DFT results

MgPt₄Sn₇ [I4̄2m, No. 121] by PBEsol => average volume per atom 21.9 Å3/atom
AgAuSe [P2₁/m, No. 11] by r2SCAN => net spin moment 0.00 μB per atom
CuCrO4 [P-1] by r2SCAN+U+rVV10 => density 3.58 g/cm^3, E_compound − E_competing phases 41 meV per atom
ordered BeSe₀.₅S₀.₅ [Pmn2₁, No. 31] by HSE06 with spin-orbit coupling where it matters, at 300 K => m*_DOS,h (HSE06) 0.64 m0
Fe₂AlV₃O₁₂ [Cmcm, No. 63] by r2SCAN+U => modulus of rigidity 62 GPa, modulus of elasticity in tension 157 GPa
ordered FeSb₀.₅As₁.₅ [P2₁, No. 4] by r2SCAN+rVV10 => average volume per atom 16.7 Å3/atom
cesium titanium trichloride (CsTiCl₃) [Pm3̄m, No. 221] by r2SCAN+U => largest atom-resolved magnetic moment 1.59 Bohr magnetons, saturation magnetisation μ_0M_s 0.00 T, E(lowest non-FM order) − E(FM) -11 meV per magnetic atom
LaAlN₂ [Pmmn, No. 59], no spin by r2SCAN+rVV10 => density 6.14 g/cm^3, cohesive energy per atom 5.96 eV/atom
half-Heusler ZrCoSn by r2SCAN => formation energy -0.42 eV/atom
Nb₃WIr₂Pt₆ [Amm2, No. 38] by r2SCAN => net spin moment 0.00 μB per atom
Mn₃Ge [I4mm, No. 107] by r2SCAN => largest atom-resolved magnetic moment 3.49 Bohr magnetons, absolute spin polarisation at the Fermi level 0.00 % [experimental value: Mn3Ge (D0_19, P63/mmc): ordered moment = 2.4 μB (for Mn, 77 K, composition Mn3.4Ge)]
Rb₃Bi₇O₉Se₃ [P6₃, No. 173] by r2SCAN => formation energy -1.21 eV/atom